DFT results

CoFeMn in P3m1
functional: MEAM (force field)
shear modulus (Hill average): 55.66 GPa
Young's modulus (Hill average): 151.0 GPa
elastic constant C11: 264.6 GPa
elastic constant C12: 132.7 GPa
elastic constant C13: 122.1 GPa
elastic constant C33: 293.2 GPa

delta′-NbN in P63/mmc, (11-20) surface, 9.0 Å film
functional: vdW-DF-cx
computed band gap: 0.00 eV
experiment: bulk NbN (δ, cubic, Fm-3m): band gap = 0 eV (a metal, no gap)

rhombohedral barium titanate, La_Ba, (0001)-oriented, in-plane biaxial strain of -1.6%, 1 of 7 sites doped
functional: GGA-PBE
remark: doubtful
substitution energy: -1.23 eV

Al4Li5 in P-3m1, (11-20) surface, 4.5-Å-thick slab
functional: r²SCAN
work function: 2.96 eV

rhombohedral LaAlO3 in R-3c, neutral V_La, 40 atoms per supercell, pure elements as reference
functional: GGA-PBEsol
formation energy: 12.52 eV

Sn2Pt2Se3S5, sheet
functional: HSEsol
remark: doubtful: it includes the strain energy of another functional's geometry
energy of mixing from SnPtS4 and SnPtSe4 as such sheets: 17.25 meV/atom

Al2Zn in Immm, (001) surface, 16.9-Å-thick slab
functional: LDA
density of states within about 0.2 eV of the Fermi level: 0.366 states/eV per atom

Mg6Se2STe3 in P-62m
functional: GGA-PBE
remark: doubtful
hole mass (harmonic mean over directions): 0.327 m_e

Al4ZnMgO8 in F-43m
functional: rigid-ion Morse (force field)
bulk modulus: 219 GPa

corundum-type indium oxide, (0001) surface, 9.7-Å-thick slab
functional: GGA-PBEsol
surface energy: 1.20 J/m2

Sr2SbVO6 in Pm
functional: PET-OMat-S (machine-learned potential)
bulk modulus: 70 GPa

CuI in P3m1, sheet, 3 layers
functional: PBEsol+D3(BJ)
electron affinity: 3.05 eV
experiment: CuI (F-43m): electron affinity = 3 eV

Hg4Cd4TeS3Se4 in R3m
functional: PET-OMAD-S (machine-learned potential)
volume: 27.8 Å³/atom

MoS2, sheet
functional: LDA
electron affinity: 4.28 eV

gallium(II) sulfide, 2D sheet
functional: GGA-PBE
computed widest gap near the Fermi level: 2.345 eV
computed gap between filled and empty levels: 2.345 eV

NiCoB2 in Amm2, neutral V_Co, 24 atoms/cell
functional: GGA-PBE
mean outward shift of the defect site's first shell of neighbours: 0.020 Å
largest shift of a host atom: 0.119 Å